Computed values

Formula; Space group; Case; Method; Remark; Result
ordered CdS0.6Se0.4 (1 0 0); I-4m2, #119; film thickness 4.2 Å; DFT-LDA; -; calculated band gap 2.1 eV
KMgAs; P63mc; Sb substituting for Mg, 1 in 8; AM05; doubtful: it includes the strain energy of another functional's geometry; substitution energy 0.9 eV
Fe2InSb (1 0 0); P2_1, #4; film thickness 10.0 Å; DFT (PBE); -; "density of states within about 0.2 eV of the Fermi level 0.738 states/eV per atom; spin polarisation near the Fermi level -35.43 %; largest spin moment on one atom 2.363 μB"
In3AsSb2 (1 0 0); I-4m2, #119; film thickness 4.6 Å; DFT (PBE); -; electron affinity 3.9 eV